{"formula": "RhPtZn₄Si₂", "sg": "P6̄m2, no. 187", "xc": "r²SCAN", "Rh-4d N(EF) per eV per Rh atom": 0.20, "Pt-5d N(EF) per eV per Pt atom": 0.11, "Zn-3d N(EF) per eV per Zn atom": 0.005, "Si-3p N(EF) per eV per Si atom": 0.24}
{"formula": "Hf6RuAl2", "sg": "P-62m", "xc": "r²SCAN", "Hf-5d N(EF) per eV per Hf atom": 1.01, "Ru-4d N(EF) per eV per Ru atom": 0.43, "Al-3p N(EF) per eV per Al atom": 0.30}
{"formula": "Cu2ZnSnTe3Se", "sg": "Cm", "xc": "r²SCAN+rVV10", "Se-4p N(EF) per eV per Se atom": 0.021}
{"formula": "ZrRu₆Ga₅", "sg": "Cmmm, no. 65", "xc": "r²SCAN", "Zr-4d N(EF) per eV per Zr atom": 0.22, "Ru-4d N(EF) per eV per Ru atom": 1.32, "Ga-4s N(EF) per eV per Ga atom": 0.024, "Ga-4p N(EF) per eV per Ga atom": 0.16}
{"formula": "La₂Pd₃CuSi₄", "sg": "P4̄m2, no. 115", "xc": "r²SCAN", "La-5d N(EF) per eV per La atom": 0.59, "La-4f N(EF) per eV per La atom": 0.081, "Pd-4d N(EF) per eV per Pd atom": 0.18, "Cu-3d N(EF) per eV per Cu atom": 0.13, "Si-3p N(EF) per eV per Si atom": 0.36}
{"formula": "SrAu₂Si₂", "sg": "I4/mmm, no. 139", "xc": "r²SCAN", "Sr-4d N(EF) per eV per Sr atom": 0.29, "Au-5d N(EF) per eV per Au atom": 0.10, "Si-3p N(EF) per eV per Si atom": 0.34}
{"formula": "Hf₅Ge₃B", "sg": "P6₃/mcm, no. 193", "xc": "r²SCAN", "Hf-5d N(EF) per eV per Hf atom": 0.76, "Ge-4s N(EF) per eV per Ge atom": 0.005, "Ge-4p N(EF) per eV per Ge atom": 0.13, "B-2p N(EF) per eV per B atom": 0.28}
{"formula": "CoNi₁₄Cu", "sg": "Amm2, no. 38", "xc": "r²SCAN", "Co-3d N(EF) per eV per Co atom": 0.86, "Ni-3d N(EF) per eV per Ni atom": 1.11, "Cu-3d N(EF) per eV per Cu atom": 0.26}
{"formula": "Ag2Au2Bi", "sg": "C2/m", "xc": "r²SCAN", "Ag-4d N(EF) per eV per Ag atom": 0.040, "Au-5d N(EF) per eV per Au atom": 0.067, "Bi-6s N(EF) per eV per Bi atom": 0.027, "Bi-6p N(EF) per eV per Bi atom": 0.46}
{"formula": "Zr₃Fe₂₀B₆", "sg": "Fm3̄m, no. 225", "xc": "r²SCAN", "Zr-4d N(EF) per eV per Zr atom": 0.54, "Fe-3d N(EF) per eV per Fe atom": 0.58, "B-2p N(EF) per eV per B atom": 0.16}
{"formula": "La₂Ni₇", "sg": "P6₃/mmc, no. 194", "xc": "r²SCAN", "La-5d N(EF) per eV per La atom": 0.31, "La-4f N(EF) per eV per La atom": 0.041, "Ni-3d N(EF) per eV per Ni atom": 0.65}
{"formula": "Te₃Se", "sg": "C2/m, no. 12", "xc": "r²SCAN+rVV10", "Te-5s N(EF) per eV per Te atom": 0.030, "Te-5p N(EF) per eV per Te atom": 0.47, "Se-4p N(EF) per eV per Se atom": 0.47}
{"formula": "Y₂RhIrGe₂", "sg": "Pmc2₁, no. 26", "xc": "r²SCAN", "Y-4d N(EF) per eV per Y atom": 0.37, "Rh-4d N(EF) per eV per Rh atom": 0.33, "Ir-5d N(EF) per eV per Ir atom": 0.32, "Ge-4s N(EF) per eV per Ge atom": 0.024, "Ge-4p N(EF) per eV per Ge atom": 0.24}
{"formula": "BaIrGa₃", "sg": "Pm3̄m, no. 221", "xc": "r²SCAN", "Ba-5d N(EF) per eV per Ba atom": 0.31, "Ir-5d N(EF) per eV per Ir atom": 0.38, "Ga-4s N(EF) per eV per Ga atom": 0.014, "Ga-4p N(EF) per eV per Ga atom": 0.17}
{"formula": "Yb₃Ni₆Si₂", "sg": "Im3̄m, no. 229", "xc": "r²SCAN", "Yb-5d N(EF) per eV per Yb atom": 0.30, "Yb-4f N(EF) per eV per Yb atom": 2.77, "Ni-3d N(EF) per eV per Ni atom": 0.33, "Si-3p N(EF) per eV per Si atom": 0.33}
{"formula": "Ba6Pd3O", "sg": "Cmc21", "xc": "r²SCAN", "Ba-5d N(EF) per eV per Ba atom": 0.72, "Pd-4d N(EF) per eV per Pd atom": 0.069, "O-2p N(EF) per eV per O atom": 0.098}
{"formula": "Ba2Pd3InGa4", "sg": "P-4m2", "xc": "r²SCAN", "Ba-5d N(EF) per eV per Ba atom": 0.74, "Pd-4d N(EF) per eV per Pd atom": 0.30, "In-5s N(EF) per eV per In atom": 0.025, "In-5p N(EF) per eV per In atom": 0.39, "Ga-4s N(EF) per eV per Ga atom": 0.055, "Ga-4p N(EF) per eV per Ga atom": 0.84}
{"formula": "La₃Co", "sg": "Cmcm, no. 63", "xc": "r²SCAN", "La-5d N(EF) per eV per La atom": 1.08, "La-4f N(EF) per eV per La atom": 0.12, "Co-3d N(EF) per eV per Co atom": 0.68}
{"formula": "La₂Pt₃Al₄Ge", "sg": "P4̄m2, no. 115", "xc": "r²SCAN", "La-5d N(EF) per eV per La atom": 0.84, "La-4f N(EF) per eV per La atom": 0.079, "Pt-5d N(EF) per eV per Pt atom": 0.21, "Al-3p N(EF) per eV per Al atom": 0.46, "Ge-4s N(EF) per eV per Ge atom": 0.044, "Ge-4p N(EF) per eV per Ge atom": 0.21}
{"formula": "Y₃Sc₄Ir₄", "sg": "Immm, no. 71", "xc": "r²SCAN", "Y-4d N(EF) per eV per Y atom": 0.57, "Sc-3d N(EF) per eV per Sc atom": 0.60, "Ir-5d N(EF) per eV per Ir atom": 0.16}
{"formula": "TaRh₃", "sg": "R3̄m, no. 166", "xc": "r²SCAN", "Ta-5d N(EF) per eV per Ta atom": 0.24, "Rh-4d N(EF) per eV per Rh atom": 0.50}
{"formula": "MnCo₃", "sg": "P4/mmm, no. 123", "xc": "r²SCAN", "Mn-3d N(EF) per eV per Mn atom": 0.29, "Co-3d N(EF) per eV per Co atom": 0.71}
{"formula": "La2Rh2Sn", "sg": "C2/c", "xc": "r²SCAN", "La-5d N(EF) per eV per La atom": 0.67, "La-4f N(EF) per eV per La atom": 0.078, "Rh-4d N(EF) per eV per Rh atom": 0.50, "Sn-5s N(EF) per eV per Sn atom": 0.036, "Sn-5p N(EF) per eV per Sn atom": 0.50}
{"formula": "Ta₂Cr₄Si₅", "sg": "Ibam, no. 72", "xc": "r²SCAN", "Ta-5d N(EF) per eV per Ta atom": 0.66, "Cr-3d N(EF) per eV per Cr atom": 0.93, "Si-3p N(EF) per eV per Si atom": 0.075}